At the HSE06 level, O_i near the o-HfO2(100)/a-SiO2 interface (4.8 Å inside a-SiO2 from interface 1, Si coordination number 2 (q = 0) and 2 (q = -2)) (remark: one site in one model; a metastable level; the defect moves or rebonds away from this site; its depth differs with its charge; this method missed its lab check) shows a position of the 0/-1 level above the valence-band top of orthorhombic HfO2 of 3.20 eV, a (0/-1) transition level below the conduction band minimum of orthorhombic HfO2 of 2.83 eV, a thermodynamic charge-state transition energy (0/-1) measured from the valence band top of amorphous SiO2 of 3.72 eV, an E_CBM(a-SiO2) − ε(0/-1) of 3.75 eV, a position of the -1/-2 level above the valence-band top of orthorhombic HfO2 of 2.54 eV and a (-1/-2) transition level below the conduction band minimum of orthorhombic HfO2 of 3.49 eV.